r2SCAN on HSE06 geometries predicts that titanium-site tin (SnTi) in anatase titanium dioxide (charge +1, spin 1/2, about C2v symmetry, nucleus: Ti with 6 O at 1.81 to 2.13 Å, 2.13 Å from the atom with the most spin, mean of 2 alike) has a quadrupole coupling eQVzz/h of ⁴⁷Ti of 27.1 MHz and a net spin on the atom (in its Voronoi cell) of -0.021 electrons.